Simulation summary

An In atom (bonded to 5 O at 2.07 to 2.27 Å) in InGaZnO4 in a low-density amorphous state at 4.75 g/cm³ (pristine, quenched model 3) was studied in r2SCAN with semicore states (remark: such values missed their lab check, which had only other elements; a learned potential made the glass), where its quadrupole coupling C_Q of ¹¹⁵In equals -235 MHz.